Simulation summary

Compound, Symmetry, Case, Theory, Remark, Result
Cd3PCl3, Pm, "As substituting for P, 1 in 4", LDA, doubtful: it includes the strain energy of another functional's geometry, ΔE_sub 0.11 eV
Pt-Cu-In compound Pt2CuIn4, R-3m, "(10-11) facet, d_slab = 7.4 Å", BEEF-vdW, -, work function 4.27 eV
Ti-Ir-Al compound Ti6Ir7Al16, Fm-3m, "sodium substituting for titanium (NaTi), substituted fraction x = 1/6", MS-PBEl, doubtful: it includes the strain energy of another functional's geometry, ΔE_sub 2.33 eV
scandium molybdenum silicide Sc2MoSi2, P4/mbm, -, HSE06, -, mean density of states in a window of roughly ±0.4 eV centred on E_F 0.417 states/eV per atom